Calculated properties

Compound & Space group & Method & Result & experiment \\
\hline
Zr$_2$ON$_2$ & Fddd & r2SCAN meta-GGA & density 5.36 g/cm3; cohesive energy of the solid 6.98 eV per atom & - \\
FeScO2(OH)2 & Cc & r²SCAN+U & density 3.89 g/cm3 & - \\
Ti$_6$Ru$_9$Sn$_4$ & I$\bar{4}$ & r2SCAN meta-GGA & density 9.29 g/cm3; energy relative to competing phases 34 meV per atom; cohesive energy of the solid 5.79 eV per atom; DOS at the Fermi level 0.45 per eV per atom & - \\
K2NaYF6 & Fm-3m & r2SCAN meta-GGA & density 3.04 g/cm3; energy relative to competing phases 50 meV per atom; cohesive energy of the solid 4.77 eV per atom & - \\
ZrMn$_2$Ge$_2$ & I4/mmm & r2SCAN meta-GGA & density 7.35 g/cm3; energy relative to competing phases 69 meV per atom; cohesive energy of the solid 4.40 eV per atom; DOS at the Fermi level 0.47 per eV per atom & - \\
Hg3Te2Br2 & I213 & r²SCAN+rVV10 & density 7.69 g/cm3; energy relative to competing phases -57 meV per atom; cohesive energy of the solid 1.87 eV per atom & density 7.59 g/cm³ (cubic, calculated from X-ray cell) \\
NaMn$_2$SnS$_6$ & C2/m & r2SCAN meta-GGA & density 3.28 g/cm3; cohesive energy of the solid 3.67 eV per atom & - \\
CsCl-type YTl & Pm-3m & r2SCAN meta-GGA & density 9.00 g/cm3; energy relative to competing phases 30 meV per atom; cohesive energy of the solid 3.56 eV per atom; DOS at the Fermi level 0.69 per eV per atom & - \\